DFT results

Crystal	Case	Theory	Remark	Segregation energy from the film's middle (negative if favorable) [eV per Zr]
6-cation-layer unsupported (101) slab of anatase TiO$_2$ (space group I41/amd)	2×1 cell, bare, 1 Zr_Ti per 39 Å² cell, dopants in the second cation layer	PBEsol on r2SCAN+rVV10 geometries	the same calculation in r2SCAN+rVV10 missed its lab check	-0.048